DFT results

IF7 (#31) by r2SCAN+rVV10 => ΔE vs. competing phases -107 meV atom⁻¹